Calculated properties

Calculations on MgZnSe$_{2}$ (P$\bar{4}$m2) with DFT-r2SCAN yield a mean atomic volume of 24 Å^3/atom.
Calculations on TaMoBC (Cmcm) with DFT-r2SCAN yield a mean atomic volume of 11 Å^3/atom.